First-principles data

Calculations on LiMg6FeO8 (lithium magnesium iron oxide) [P4/mmm, tetragonal] with PBE+U yield a maximum local spin moment of 4.320 μB. Calculations on Mn2HgTe3 (manganese mercury telluride) [I-4m2, tetragonal] with PBEsol (remark: not the ground state) yield a magnetic moment of 1.64 μB/atom. With PBE, we obtain for SnSrTi2O6 [P4/mmm] a bulk modulus of 173 GPa. Calculations on the Zr-Co-Ag compound Zr4CoAg [I422, tetragonal] with EAM (force field) yield a volume per atom of 19.9 Å³ per atom. Calculations on a two-dimensional crystal of Se1 Te1 W1 with PBEsol+SOC yield an electron affinity χ of 3.69 eV. With SevenNet-0 (machine-learned potential), we obtain for a two-dimensional crystal of cadmium iodide a minimum optical phonon frequency ω_min at the Γ point (imaginary modes negative) of 43.62 cm^-1. With PBEsol, we obtain for nickel oxide [Cmcm, orthorhombic] a maximum local spin moment of 1.223 μB. In experiments on NiO (Fm-3m), the ordered moment is 1.8 μB (for Ni, antiferromagnetic). With PET-OMat-S (machine-learned potential), we obtain for GeBi2S2Te2 [Imm2] a volume per atom of 31.2 Å³ per atom.